Computed values

Compound & Symmetry & Case & Functional & Remark & Result \\
\hline
Ga on As's site near the interface of HfO2 on GaAs(110) & - & 5.2 Å into the GaAs from interface 1, the upper (110) face of GaAs against HfO2, at a site bonded to 4 Ga & HISS & one site in one model; its depth differs with its charge; the same calculation in HSE06 missed its lab check & effective correlation energy U (charge +1) 0.15 eV \\
α-cristobalite SiO2(101) surface with 4.9 single silanol groups/nm² & - & reaction O-InMe2* + H2Se → O-InMe(SeH)* + CH4 (co-reactant's ligand exchange; following O-H* + InMe3 → O-InMe2* + CH4; the grafted In is bonded to one O and one OH of the surface), 1.63 nm² supercell & r2SCAN+rVV10 & - & highest occupied level of the slab (before the step, relative to vacuum) -6.59 eV; lowest unoccupied level of the slab (before the step, relative to vacuum) -1.40 eV; change in the cell's outward dipole (at the transition state, from the surface before the step) -0.05 e Å \\
fluorinated monoclinic ZrO2(001) surface with 7.5 bridging fluorine atoms per square nanometre & - & recoil ejection of ZrF2 from the surface, outward kick normal to the surface on all of ZrF2 including shared ligands, 4 Zr-O and 2 F-Zr bonds to the surface, Zr 1.14 Å below the highest atom, A = 1.07 nm², T = 0 K & r2SCAN & not checked against measurements & frozen-atom removal energy (to take neutral ZrF2 far away with every atom frozen) 16.88 eV \\
aminated monoclinic HfO2(001) with 3.8 bridging NH2 and 3.8 bridging OH per nm² & - & band of the Hf-O stretch of O bonded to Hf and Mo (mixed with the skeletal bend at Mo bonded to Cl, N and four O; the lower in wavenumber of 2 such; one mode per cell) at the reacting site after the step N-H* + MoO2Cl2 → N-MoO2Cl* + HCl, cell area 1.1 nm² & PBEsol & not checked against measurements; the product may have lower forms; less sure, as it couples to atoms that were held; rough, from few k-points & infrared intensity (per cell, summed over both in-plane directions) 30 km/mol \\
Ta & Im-3m, cubic & interstitial Cl at the 1/2⟨111⟩ screw dislocation, dislocation with b = 1/2⟨111⟩ lying along ⟨111⟩, defect–image distance 8.5 Å along the line & PBEsol & - & distance from Cl to its nearest atom (at the core) 2.35 Å; Löwdin charge of Cl (at the core) 0.51 e; distance of its best site from the core's centre 1.3 Å; excess Voronoi volume of its best site in the clean core 1.8 % \\
AlH2F on Al/Ru-terminated RuAl(110) & - & - & r2SCAN+rVV10//rev-vdW-DF2 & the same calculation in rev-vdW-DF2 missed its lab check on binding energies; the slab's lower magnetic state isn't used & harmonic free energy of adsorption at 10 Pa (200 °C) -3.10 eV; harmonic free energy of adsorption at 10 Pa (300 °C) -2.86 eV; harmonic free energy of adsorption at 10 Pa (400 °C) -2.62 eV \\
hexagonal wurtzite Ga0.67Sc0.33N(0001) slab between the N-terminated (111) surfaces of two HfN electrodes shorted together & - & 8-cation-plane alloy slab with ordered zigzag chains of the minor cation, HfN in the NaCl structure epitaxially strained to the slab, atomically abrupt contacts, no domain walls & LDA on r2SCAN+rVV10 geometries & the same calculation in r2SCAN+rVV10 missed its lab check; an electrode reconstructed; includes any change in the interface's bonding & change in the electron barrier on polarization switching (pointing away from the electrode minus toward it) 1.42 eV \\
lithium in place of an tantalum atom in amorphous Ta40W35Si25 & - & mean across local environments, one per site & PBEsol on r2SCAN geometries & not checked against measurements; a learned potential made the glass; only 2 sites gave a value & substitution energy (against bulk Li and bulk Ta) 0.99 eV \\
reaction TiCp2* → Ti(Cp)* + (Cp)* on Si/Ti-terminated Ti5Si3(0001) & - & - & harmonic transition-state theory on r2SCAN+rVV10//rev-vdW-DF2 & the same calculation in rev-vdW-DF2 missed its lab check on barriers; run without spin, with rev-vdW-DF2's change with spin added; the program warned about an electronic state & log10 of the forward rate constant in s⁻¹ (200 °C) 4.7; log10 of the forward rate constant in s⁻¹ (300 °C) 6.2; log10 of the forward rate constant in s⁻¹ (400 °C) 7.3; log10 of the backward rate constant in s⁻¹ (300 °C, per site at unit coverages) 5.5 \\
the aqueous cleavage of the Si-O bond of Si(OH)2-O in the ring Si(OH)2O(SiH2O)3 (a cluster model of SiO2) by H2F3⁻ & - & 3 further explicit waters, etchant at 1 mol/L, associative path & ωB97M-V/SMD//B3LYP-D4 & this method missed its lab check; the change with temperature is unreliable & Gibbs energy barrier at 80 °C (largest rise from the reactants or any minimum reached first) 51.0 kJ/mol; log10 of the Eyring rate per bond in s⁻¹ (80 °C, 1 mol/L of etchant) 5.3 \\
thallium-doped Si3Ge (P-4m2) with [Tl_Ge] = 1.5×10²¹ cm⁻³ (12.5% of that sublattice) & - & ordered alloy phase, periodic dopants in the neutral charge state, undoped r2SCAN lattice vectors, spin-orbit effects omitted & HSE06 on r2SCAN geometries & not checked against measurements & shift of the valence band edge on doping (aligned at the host's cores) 0.362 eV; spectral weight kept by the valence band edge 82 %; share of the valence band edge on Tl 11 %; shift of the conduction band edge on doping (aligned at the host's cores) 0.042 eV; spectral weight kept by the conduction band edge 95 %; share of the conduction band edge on Tl 7.2 % \\
cassiterite (SnO2) & - & osmium incorporated on the tin sublattice, spin-polarized, total moment 0 μB at charge state +2 and 1 μB at charge state +1, not the lowest-energy structure but a metastable one at charge state +1 & r2SCAN & such energies were too low in their lab check & vertical emission energy if radiative (electron capture at charge +2) 0.57 eV; vertical photoionization energy (hole release from charge +2) 1.21 eV \\
amorphous indium gallium zinc oxide with an atomic ratio of In:Ga:Zn = 2:1:3 & - & In atom (bonded to 5 O at 2.09 to 2.22 Å), defect-free, melt-quenched sample 6 & HSE06 on r2SCAN geometries & such values missed their lab check, which had only other elements; a learned potential made the glass; the sign means little, as η is near 1 & quadrupole coupling C_Q of ¹¹⁵In 234 MHz \\
Ni(CH3CH(CH3)NCHCHNC(CH3)CH3)(iPr-dad) adsorbed on Ni/Si-terminated NiSi(111) precovered with 13.0 Si per nm² & - & 1.54 nm² cell, iPr-dad: 1,4-diisopropyl-1,4-diazabutadiene & rev-vdW-DF2 & this method missed its lab check on clean surfaces; the surface itself rearranges; the search may have missed a lower arrangement of the layer; the clean surface was searched harder than the layer & change in adsorption energy from the clean surface (positive if weaker) 1.33 eV \\
amorphous In-Ga-Zn oxide (In:Ga:Zn = 5:1:3) & - & O atom (bonded to 4 In; to 3 In and 1 Zn without the defect; 3.90 Å from the defect) at an O vacancy (charge +2; the missing O was bonded to 2 In and 2 Zn; nearest metals In at 2.1 Å, Zn at 2.4 Å, In at 2.5 Å, Zn at 2.7 Å and Zn at 2.9 Å) & HSE06 on r2SCAN geometries & such values missed their lab check; a learned potential made the glass; includes a lasting rearrangement of the glass & quadrupole coupling C_Q of ¹⁷O 3.11 MHz \\
the aqueous conversion of [TeF2(OH)3]⁻ (square pyramidal, singlet) to [TeOF2(OH)(H2O)]⁻ (square pyramidal, singlet) & - & balanced by liquid water & ωB97M-V/SMD//B3LYP-D4 with 12 explicit outer waters and a learned potential's vibrations & not checked against measurements; unsure by about 10 kJ/mol & standard Gibbs energy change at 25 °C 7.0 kJ/mol \\
a-Y2Si2O7 & - & reaction Si-O + NH3 → Si-NH2 + H-O of one molecule with one Si-O bond, single site chosen for a low-energy product: bond length 1.65 Å, Si under attack bound to 4 O, departing O bound to 1 Si and 2 Y with angles of 92° and 122° to that bond & PBE0-D3(BJ) on r2SCAN+rVV10 geometries & the same calculation in r2SCAN+rVV10 missed its lab check on reaction energies; a learned potential made the glass; other bonds change too; the search is unsure in glasses with a metal & reaction energy (from the free gas and the empty glass, negative if favourable) -0.08 eV \\
Rh(C2H4)2(acac)/purge/CH3OH/purge cycle for thermal ALD of Rh on Rh(100) & - & doses: 10 Pa for 2 s then 100 Pa for 10 s, with 5 s purges, acac: acetylacetonate & a mean-field microkinetic model on r2SCAN+rVV10//rev-vdW-DF2 (worse than guessing on published processes) & this model missed its lab check; the model has no sink for the precursor's carbon, so any that stays limits growth; no growth of Rh, with solid C favoured; that may be false, as this functional puts deposition too far uphill & net Rh growth per cycle (100 °C) 0.00 atoms/nm²; net Rh growth per cycle (200 °C) 0.00 atoms/nm²; net Rh growth per cycle (300 °C) 0.00 atoms/nm²; net Rh growth per cycle (400 °C) 0.00 atoms/nm² \\
bare Ir(111) substrate & - & ordered monolayer of the carboxylic acid C12H24O2 (R-COOH → RCOO* + ½ H2, R = undecyl), packing density 3.93 molecules/nm², 1 per supercell & BEEF-vdW on rev-vdW-DF2 geometries & not checked against measurements; a thicker slab probably binds a little more strongly & reaction energy per molecule (from the uncoated surface and the gas, negative if favourable) -1.08 eV \\
GeH4 adsorbed on a free monolayer of h-BN & - & coverage 0.74 per nm², intact & r2SCAN+rVV10 & not checked against measurements & adsorption energy (negative if bound) -0.20 eV \\
attack of aqueous HF, accompanied by HCl, that breaks the Si–Si bond of the Si cluster model Si(SiH3)(OH)2-SiH3 & - & reactants plus 3 explicit H2O, preformed etchant complex conc. 1 M, associative mechanism & ωB97M-V/SMD//B3LYP-D4 & this method missed its lab check & Gibbs energy of the reactant complex relative to the separated reactants (25 °C) 13.1 kJ/mol \\
a-GaZnO (Ga:Zn = 1:1) & - & Zn atom (with a share of the trapped electrons; neighbours O at 1.96, 2.01 and 2.21 Å; nearest metal Ga at 2.38 Å; 1.82 Å from the defect) at an O vacancy with one H 4.0 Å away (charge -1; as H on metal; the missing O was bonded to 2 Ga and 2 Zn; the metals nearest to the vacant site are Ga at 1.3 Å, Zn at 1.8 Å, Zn at 2.1 Å, Zn at 3.2 Å and Zn at 3.4 Å) & LAK ΔSCF on r2SCAN geometries & not checked against measurements; a learned potential made the glass; metals trap two of the electrons; without the cell's charged background, about 0.2 eV higher per unit of positive charge & core-level Zn 2p binding-energy shift (relative to its element's mean in the defect-free film) -0.55 eV \\
zinc-blende GaAs & F-43m & Ta on Ga's site, in its lowest form at each charge & r2SCAN & - & lowest principal value of the elastic dipole (positive if it expands the crystal) (charge +1, Fermi level at the valence band top) 2.9 eV; middle principal value of the elastic dipole (positive if it expands the crystal) (charge +1, Fermi level at the valence band top) 4.8 eV; highest principal value of the elastic dipole (positive if it expands the crystal) (charge +1, Fermi level at the valence band top) 4.8 eV \\
near-interface O dangling bond (one Si back-bond) in the SiO2/Si(110) system & - & 5.7 Å into the amorphous SiO2 from interface 1, total charge 0, reaction: O-H + H′2 → O-H′ + HH′ & r2SCAN+rVV10 + transition-state theory with a kT/h prefactor & one path at one site in one model; the same calculation in HSE06 missed its lab check & log10 of the zero-point-corrected forward rate per second (at 125 °C) -20.9; log10 of the zero-point-corrected forward rate per second (at 400 °C) -6.9; log10 of the zero-point-corrected reverse rate per second (at 125 °C) -21.0; log10 of the zero-point-corrected reverse rate per second (at 400 °C) -6.9 \\